Calculated properties

crystal	space group	system	theory	remark	result
gas-phase reaction Ta(CF3)F4 → Ta(CF3)F3 + F	-	-	a collision-limit estimate on ωB97M-V//PBE0-D3(BJ)	not checked against measurements	log10 of the upper limit to the high-pressure-limit rate constant (s⁻¹) at 200 °C -45.6; log10 of the upper limit to the high-pressure-limit rate constant (s⁻¹) at 300 °C -34.6; log10 of the upper limit to the high-pressure-limit rate constant (s⁻¹) at 400 °C -27.0
β-Si3N4(0001) with 6.0 NH2/nm² and 6.0 NH/nm²	-	band of the rock of NH2 bonded to Hf (one mode per cell) at the reacting site after the step N-HfCl(NH2)2* + NH3 → N-Hf(NH2)3* + HCl (earlier: HfCl4 binds at N-H and loses Cl as HCl, then NH3 replaces the grafted group's Cl with NH2, releasing HCl (twice)), 1.5 nm² per periodic cell	r²SCAN+rVV10	the product may have lower forms; less sure, as it couples to atoms that were held	share of the assigned vibration in the band 59 %
h-boron nitride	P6_3/mmc	C–H complex (C_N–H_i), at the measured lattice, charge -1, spin 1/2, about C3v symmetry, nucleus: N with 3 B at 1.44 to 1.45 Å, 5.16 Å from the atom with the most spin, mean of 3 alike	r²SCAN on HSE06 geometries	this charge is never the stable one	e²Qq/h (¹⁴N) -0.05 MHz; N↑ − N↓ in the atom's Voronoi cell 0.004 electrons
HfO2 (amorphous, 6.7 surface OH per nm²)	-	surface Hf atom (bonded to 6 O, and to N of the adsorbate; 1.4 Å below the adsorbate-free surface's top heavy atom) beside intact adsorbed Ta(NMe2)5, adsorbed at a surface density of 0.84 × 10¹⁴ per cm²	r²SCAN+rVV10	one small patch, and a learned potential made the glass; a bond of the surface opens	minimum Hf–O bond length 2.05 Å; Hf-O bond length (max) 2.27 Å; distance from surface Hf to the bonded N atom of the adsorbate 2.41 Å
titanium monosilicide	Pnma	vacancy-assisted Pd migration, substituting for Ti, with an Ti vacancy partner, cell setting b < c < a	PBEsol on r²SCAN geometries	the same calculation in r2SCAN missed its lab check	Q at fixed vacancy concentration 2.85 eV
near-interfacial O_i defect in the SiO2-on-4H-SiC(11-20) structure	-	z = 0.8 Å into a-SiO2 (z = 0 at interface 1), nearest bonded atoms 2 Si at q = +1 and 2 Si at q = -2	HISS	one site in one model; shallow levels aren't counted; its rebonding leaves an atom further out short of a bond; the defect moves or rebonds away from this site; a charge may be bound only by the small cell; its depth differs with its charge	trap charge state in equilibrium with EF at Ev of 4H-SiC 1 e; stable charge state for EF at the 4H-SiC conduction band minimum -2 e
N(CH3)2 adsorbed on Si-terminated tetragonal MoSi2(112) precovered with 1.2 N(CH3)2 per nm²	-	1.65 nm² cell	r²SCAN+rVV10//rev-vdW-DF2	the same calculation in rev-vdW-DF2 missed its lab check on clean surfaces	formation energy referenced to gas-phase CH4, NH3 and H2 0.86 eV
4H-polytype SiC(000-1) with one F atom bonded to each outermost C	-	etch step F(g) → F (on its neighbour Si), with the surface's C-Si parted (the first reaction of F• near the C-Si back bond of (*Si)3CF), 0.98 nm² slab cell	HSE06-D3(BJ)//r²SCAN+rVV10 with a ωB97M-V cluster correction	r2SCAN+rVV10 missed its lab check on barriers; another bond may react more easily; on the hexagonally stacked one of this polytype's two terraces; semilocal DFT tends to lower or remove radicals' barriers	barrier height measured from the adsorbed state 0.20 eV; ETS − E_separated reactants 0.18 eV
the reaction HCOOH* → COOH* + H* on Mo(321) precovered with 3.0 (CH3)3CN per nm²	-	1.67 nm² cell	r²SCAN+rVV10//rev-vdW-DF2	not checked against measurements; the layer rearranges into a lower form than its reference; the layer has a lower arrangement that the search missed; the search may have missed a lower arrangement of the layer	energy of reaction with all species adsorbed separately -0.81 eV
amorphous In-Ga-Zn-O (In:Ga:Zn = 2:3:1)	-	O atom (bonded to 2 In and 1 Ga at 1.84 to 2.10 Å), non-defective cell, melt-quench realization 7	r²SCAN with semicore states	such values missed their lab check; a learned potential made the glass	¹⁷O C_Q 3.97 MHz
silylation Ni(acac)2 + SiH2Cl2 → Ni(SiHCl2)(acac) + acacH in the gas phase	-	Hacac: acetylacetone (enol), acac: acetylacetonate	transition-state theory with Eckart tunneling on PW6B95-D3(BJ)//ωB97X-D3(BJ)	not checked against measurements; a ground state's spin is unsure; needs a change of spin, so may be far slower	log10 of the HPL rate coefficient (cm³ molecule⁻¹ s⁻¹) on the triplet PES at 100 °C -32.8; log10 of the HPL rate coefficient (cm³ molecule⁻¹ s⁻¹) on the triplet PES at 200 °C -29.1; log10 of the HPL rate coefficient (cm³ molecule⁻¹ s⁻¹) on the triplet PES at 300 °C -26.7; log10 of the HPL rate coefficient (cm³ molecule⁻¹ s⁻¹) on the triplet PES at 400 °C -25.0
interstitial oxygen near the interface between amorphous Al2O3 and the underlying amorphous SiO2	-	0.1 Å from interface 2 in a-SiO2, coordinated by 1 Al and 1 O in the +1 charge state and by 3 Al in the -2 charge state	TASK	one site in one model; the same calculation in HSE06 missed its lab check	defect level (0/-2) above EV of a-Al2O3 0.52 eV
polar orthorhombic (Pca21) HfO2 with Y on 12.5% of the cation sites and compensating vacancies on 3.12% of the O sites	-	(001) film at 0% biaxial strain, one quasi-random Hf28Y4O62 cell, uniform polarization reversal with oxygen crossing the cation planes, through Pbcm	r2SCAN	not checked against measurements	energy barrier for polarization reversal 191.4 meV per formula unit; E_reversed − E_initial (dopants fixed in place) 23.3 meV per formula unit; spontaneous polarization Ps (half the switched charge along c) 70.3 μC/cm2
Si2Cl6 adsorbed on Si-terminated C54-TiSi2(111) precovered with 3.3 (Cp) per nm²	-	slab cell with a surface area of 1.82 nm²	rev-vdW-DF2	this method missed its lab check on clean surfaces; the clean surface's cell may differ in width	adsorption energy relative to that on the clean surface (positive = destabilized) -0.07 eV
the reaction Zr(N(CH3)2)3(Cp)* → Zr(N(CH3)2)2(Cp)* + N(CH3)2* on Al-terminated D023-ZrAl3(110)	-	-	r²SCAN+rVV10//rev-vdW-DF2	this method puts whole depositions too far uphill	energy of reaction with all species adsorbed separately -2.20 eV
theta-aluminum oxide	-	Mg–H complex (Mg_Al–H_i), charge -1, spin 1/2, on the Al site with 6 O at a mean 1.93 Å, about C1 symmetry, nucleus: O with 3 Al at 1.79 to 1.95 Å and 1 Mg at 2.07 Å, 2.3 Å from the atom with the most spin	r²SCAN on HSE06 geometries	this charge is never the stable one	¹⁷O quadrupolar coupling constant CQ 2.29 MHz; N↑ − N↓ in the atom's Voronoi cell 0.032 electrons